First-principles data

When RhTiLiGe (F-43m) (at the lattice parameters of LiHfRhGe) is calculated with r2SCAN meta-GGA, the C44 is 84.59 GPa, the ν_VRH is 0.265, the longitudinal wave speed c_L in a polycrystal is 5.231 km/s, the polycrystalline shear wave velocity is 2.957 km/s and the elastic Debye temperature θ_D is 397.8 K.
When AlCu6Ti5 (Immm) is calculated with HSE06 hybrid DFT, the density of states N(E) averaged over approximately E_F ± 0.4 eV is 0.447 states/eV per atom, the spin polarisation in the vicinity of the Fermi level is -1.88 % and the maximum spin magnetic moment on a single atom is 1.110 Bohr magnetons.
We ran rSCAN on ZnPbTe2 (R3m) (biaxial ε_∥ = +2%, (0001) plane) and found that its directionally averaged hole effective mass (harmonic mean) is 0.434 mₑ.
We ran DFT-LDA on C28H14F2N4 (P-1) (remark: doubtful: it includes the strain energy of another functional's geometry) and found that its formation enthalpy is -0.04 eV atom⁻¹.
We ran rMS-RPBEl on CeSi (Pnma) (+1.6% [010] uniaxial strain) and found that its density of states N(E) averaged over approximately E_F ± 0.2 eV is 2.294 states/eV per atom, its spin polarisation in the vicinity of the Fermi level is 56.37 % and its maximum spin magnetic moment on a single atom is 0.737 Bohr magnetons.
When Mn3Si (Fm-3m) (biaxial ε_∥ = +0.5%, (001) plane) is calculated with DFT (PBEsol) (remark: doubtful), the net spin moment is 0.27 μB per atom.
We ran mTASK on SnIrTiLi (F-43m) and found that its directionally averaged hole effective mass (harmonic mean) is 0.675 mₑ.
When SnPt4Sc5 (P4/mmm) (+0.8% [100] uniaxial strain) is calculated with LDA (VWN), the density of states N(E) averaged over approximately E_F ± 0.2 eV is 0.667 states/eV per atom.